Simulation summary

r²SCAN+rVV10 run on ilmenite sodium bismuthate(0001) surface, against: water finished: semilocal ionization energy = 6.07 eV, χ (semilocal DFT) = 4.35 eV
r2SCAN meta-GGA run on vacancy-ordered double perovskite cesium hexabromopalladate(IV), (111) surface finished: semilocal ionization energy = 6.28 eV, χ (semilocal DFT) = 5.31 eV
r2SCAN meta-GGA run on lithium calcium nitride LiCaN (Pnma), (011) surface, against: water finished: semilocal ionization energy = 2.62 eV, χ (semilocal DFT) = 0.71 eV
r2SCAN meta-GGA run on ZnIn2Se4 (I-4), (100) surface, against: water finished: semilocal ionization energy = 6.63 eV, χ (semilocal DFT) = 5.10 eV